Calculated properties

formula & case & method & remark & E(+3/+2) − EV, with EV of amorphous InGaZnO4 [eV] & E(+2/+1) − EV, with EV of amorphous InGaZnO4 [eV] \\
\hline
nitrogen substituting for oxygen near the interface of amorphous Al2O3 on amorphous InGaZnO4 & interface 2, depth 6.6 Å into a-InGaZnO4, CN(Ga) = 2, CN(In) = 1, CN(Zn) = 1 & r2SCAN & one site in one model; a metastable level in HSE06; the glass itself may hold the carrier; includes a wider rearrangement of the stack; not converged with the cell's size; an unsure charge correction; its depth differs with its charge; the same calculation in HSE06 missed its lab check & 1.25 & 1.18 \\